Simulation summary

Calculations on a RuAl(110)/Pca2_1-Hf0.5Zr0.5O2(001)/RuAl(110) heterostructure under short-circuit boundary conditions (8 cation planes thick, ordered alloy, CsCl-type RuAl strained to fit the film, abrupt single-domain model, polarization counted from cubic fluorite, with 1 O added for each outermost cation at its top interface, polarized away from the top interface, at the interface that the polarization points toward) with r2SCAN+rVV10 (remark: not checked against measurements; an electrode reconstructed; the film reconstructed here) yield an areal density of contacts from the film's Zr to the electrode's Ru of 7.6 per nm², a shortest length of contacts from the film's Zr to the electrode's Ru of 2.47 Å, a mean length of contacts from the film's Zr to the electrode's Ru of 3.02 Å, an areal density of contacts from the film's Hf to the electrode's Ru of 7.6 per nm², a shortest length of contacts from the film's Hf to the electrode's Ru of 2.58 Å and a mean length of contacts from the film's Hf to the electrode's Ru of 3.12 Å. With r2SCAN+rVV10, we obtain for a shorted capacitor of tetragonal (P42/nmc) ZrO2 (100) between RuAl(110) electrodes (8 cation planes thick, clamped to the polar phase's lattice, pseudocubic indices, fourfold axis in the plane along the polar phase's long axis, CsCl-type RuAl strained to fit the film, abrupt single-domain model, at the wider of its two interfaces) (remark: not checked against measurements) an areal density of contacts from the film's Zr to the electrode's Ru of 13.8 per nm², a shortest length of contacts from the film's Zr to the electrode's Ru of 2.69 Å, a mean length of contacts from the film's Zr to the electrode's Ru of 3.12 Å, an areal density of contacts from the film's Zr to the electrode's Al of 11.3 per nm², a shortest length of contacts from the film's Zr to the electrode's Al of 2.90 Å and a mean length of contacts from the film's Zr to the electrode's Al of 3.14 Å.